DFT results

calcium indium fluoride CaInF3 [R3m, No. 160]
functional: DFT-r2SCAN
mean Bader charge (Ca): 1.68 e
mean Bader charge (In): 0.87 e
mean Bader charge (F): -0.85 e

Zr2Ti3Nb2 intermetallic [C2/m, No. 12]
functional: DFT-r2SCAN
bulk modulus: 107 GPa